Simulation summary

According to MS-B86bl, neutral oxygen in an interstitial position (O_{i}) in tetragonal SnLaMg (I4/mmm) (30-atom cell) (remark: doubtful: the average over energy may be far from the value at the Fermi level itself, and can even change the other way) has a density of states within about 0.4 eV of the Fermi energy of 0.467 states/eV per atom.
At the DFT-LDA level, rock-salt ScS (Fm-3m) shows a density of states within about 0.4 eV of the Fermi energy of 0.486 states/eV per atom.
According to r2SCAN+rVV10, antimony incorporated on the titanium sublattice (Sb_{Ti}) (3-fold site) in α-AlTi3C2 (1 in 24) has a density of states within about 0.4 eV of the Fermi energy of 0.314 states/eV per atom.
At the r2SCAN+D3(BJ)-ATM level, a neutral scandium vacancy defect (Vac_{Sc}) (next to 3 P and 3 S) in triclinic Sc6P2S3O (P-1) (36-atom cell) shows a density of states within about 0.4 eV of the Fermi energy of 0.352 states/eV per atom.